| Crystal | Space group | Theory | Result |
|---|---|---|---|
| AlMoTi$_2$ | Fm-3m | PET-OMAD-S (machine-learned potential) | lowest q = 0 optical phonon frequency ν$_{opt}$ (minus sign if imaginary) 177.1 cm^-1 |
| Hf2CN | P4/mmm | PET-MAD-S 1.6 (machine-learned potential) | ΔE$_f$ -1.58 eV/atom |